Computed values

We ran r²SCAN on inverse spinel MgGa₂O₄ in Imma and found that its square root of the a-axis mean-square displacement of Mg at 298 K is 0.062 angstrom, its root-mean-square displacement of magnesium atoms along b at 298 K is 0.067 angstrom, its rms displacement of Mg along c at 298 K is 0.066 angstrom, its square root of the a-axis mean-square displacement of Ga at 298 K is 0.062 angstrom, its root-mean-square displacement of gallium atoms along b at 298 K is 0.057 angstrom and its rms displacement of Ga along c at 298 K is 0.057 angstrom. When tetragonal Zr₂TiPd₄Sb₄ in I-42m is calculated with r²SCAN, the rms displacement of Sb along c at 298 K is 0.078 angstrom and the √⟨u_⊥c²⟩ of Sb at 298 K is 0.077 angstrom. When rhombohedral Zn₂MnAl₃S₈ in R-3m is calculated with r²SCAN, the rms displacement of S along c at 298 K is 0.086 angstrom and the √⟨u_⊥c²⟩ of S at 298 K is 0.083 angstrom. When Rh2O3(II)-type Fe₂O₃ in Pbcn is calculated with r2SCAN+U, the square root of the a-axis mean-square displacement of Fe at 298 K is 0.067 angstrom, the root-mean-square displacement of iron atoms along b at 298 K is 0.063 angstrom, the rms displacement of Fe along c at 298 K is 0.064 angstrom, the square root of the a-axis mean-square displacement of O at 298 K is 0.070 angstrom, the root-mean-square displacement of oxygen atoms along b at 298 K is 0.067 angstrom and the rms displacement of O along c at 298 K is 0.071 angstrom. We ran r2SCAN+U on triclinic K₂Fe(SO₄)₂·2H₂O in P-1 and found that its square root of the a-axis mean-square displacement of H at 298 K is 0.189 angstrom, its root-mean-square displacement of hydrogen atoms along b at 298 K is 0.212 angstrom, its rms displacement of H along c at 298 K is 0.184 angstrom, its square root of the a-axis mean-square displacement of S at 298 K is 0.094 angstrom, its root-mean-square displacement of sulfur atoms along b at 298 K is 0.113 angstrom and its rms displacement of S along c at 298 K is 0.120 angstrom. When AlSiP3 in Pnma is calculated with r²SCAN, the square root of the a-axis mean-square displacement of Al at 298 K is 0.074 angstrom, the root-mean-square displacement of aluminum atoms along b at 298 K is 0.098 angstrom, the rms displacement of Al along c at 298 K is 0.084 angstrom, the square root of the a-axis mean-square displacement of Si at 298 K is 0.075 angstrom, the root-mean-square displacement of silicon atoms along b at 298 K is 0.068 angstrom and the rms displacement of Si along c at 298 K is 0.077 angstrom. When orthorhombic Y₂O₂(CO₃) in Cmcm is calculated with r²SCAN, the square root of the a-axis mean-square displacement of Y at 298 K is 0.067 angstrom, the root-mean-square displacement of yttrium atoms along b at 298 K is 0.073 angstrom, the rms displacement of Y along c at 298 K is 0.064 angstrom, the square root of the a-axis mean-square displacement of C at 298 K is 0.078 angstrom, the root-mean-square displacement of carbon atoms along b at 298 K is 0.088 angstrom and the rms displacement of C along c at 298 K is 0.064 angstrom. We ran r²SCAN on monoclinic SrCaYRuO₆ in Pc and found that its square root of the a-axis mean-square displacement of Sr at 298 K is 0.083 angstrom, its root-mean-square displacement of strontium atoms along b at 298 K is 0.083 angstrom, its rms displacement of Sr along c at 298 K is 0.084 angstrom, its square root of the a-axis mean-square displacement of Ca at 298 K is 0.090 angstrom, its root-mean-square displacement of calcium atoms along b at 298 K is 0.085 angstrom and its rms displacement of Ca along c at 298 K is 0.095 angstrom.